Relaxed structures from a DFT study of a 6-layer stack of WS2 in AbA BcB CaC BcB AbA BcB stacking; sites lettered from the bottom, anions in capitals

They can include metastable forms, forms that only their symmetry keeps from distorting, and reference structures, such as a clean host or a free molecule. Many lattices were held, and may come from another functional.

A free-standing sheet (12 S and 6 W atoms), relaxed in r2SCAN+rVV10:
18
Lattice="2.7482 -1.5867 0 2.7482 1.5867 0 0 0 49" pbc="T T F"
S 0 0 7.301
W 1.832 0 8.866
S 0 0 10.431
S 1.832 0 13.562
W 3.664 0 15.126
S 1.832 0 16.691
S 3.664 0 19.811
W 0 0 21.376
S 3.664 0 22.941
S 1.832 0 26.059
W 3.664 0 27.624
S 1.832 0 29.188
S 0 0 32.309
W 1.832 0 33.874
S 0 0 35.438
S 1.832 0 38.57
W 3.664 0 40.134
S 1.832 0 41.699

A free-standing sheet (12 S and 6 W atoms), relaxed in rev-vdW-DF2:
18
Lattice="2.7455 -1.5851 0 2.7455 1.5851 0 0 0 49" pbc="T T F"
S 0 0 7.397
W 1.83 0 8.975
S 0 0 10.555
S 1.83 0 13.606
W 3.661 0 15.185
S 1.83 0 16.765
S 3.661 0 19.816
W 0 0 21.395
S 3.661 0 22.974
S 1.83 0 26.025
W 3.661 0 27.605
S 1.83 0 29.184
S 0 0 32.235
W 1.83 0 33.814
S 0 0 35.394
S 1.83 0 38.446
W 3.661 0 40.025
S 1.83 0 41.604

A free-standing sheet (12 S and 6 W atoms), relaxed in optB86b-vdW:
18
Lattice="2.7439 -1.5842 0 2.7439 1.5842 0 0 0 49" pbc="T T F"
S 0 0 7.357
W 1.829 0 8.936
S 0 0 10.516
S 1.829 0 13.583
W 3.659 0 15.162
S 1.829 0 16.743
S 3.659 0 19.808
W 0 0 21.387
S 3.659 0 22.967
S 1.829 0 26.032
W 3.659 0 27.612
S 1.829 0 29.192
S 0 0 32.257
W 1.829 0 33.838
S 0 0 35.418
S 1.829 0 38.485
W 3.659 0 40.065
S 1.829 0 41.644

A free-standing sheet (12 S and 6 W atoms), relaxed in LDA:
18
Lattice="2.7114 -1.5654 0 2.7114 1.5654 0 0 0 49" pbc="T T F"
S 0 0 7.758
W 1.808 0 9.323
S 0 0 10.889
S 1.808 0 13.823
W 3.615 0 15.389
S 1.808 0 16.955
S 3.615 0 19.896
W 0 0 21.462
S 3.615 0 23.028
S 1.808 0 25.97
W 3.615 0 27.536
S 1.808 0 29.102
S 0 0 32.044
W 1.808 0 33.611
S 0 0 35.177
S 1.808 0 38.113
W 3.615 0 39.679
S 1.808 0 41.244
